{"formula": "Li2CdGeBr6", "sg": "R3", "xc": "DFT-LDA", "conduction-band effective mass [m_0]": 1.01}